Crystal; Space group; Case; Method; IP [eV]; measured
NbYO4(100) surface; No. 4; 5.1 Å thick film; GGA-PBE; 6.84; -
wurtzite AlN; P63mc; (10-10) surface, 10.7 Å film; PBE+D3(BJ); 5.60; AlN (P63mc): ionisation energy = 9.5 eV (air-exposed epitaxial film, unchanged after sputter and anneal, synchrotron ARUPS)
corundum-type Rh2O3(0001) surface; -; 7.0 Å thick film; revPBE; 4.73; -
Sr3As4; Fdd2; (010) surface, 4.4 Å film; GGA-PBEsol; 3.45; -
AlLiO2(001) surface; No. 92; 7.9 Å thick film; GGA-PBE; 6.28; -
Sb2Se3; -; sheet; HSE; 5.66; -
SnMg2SiN4(100) surface; No. 82; 9.4 Å thick film; GGA-PBEsol; 5.21; -
NbTaO5(010) surface; No. 11; 5.7 Å thick film; GGA-PBEsol; 6.18; -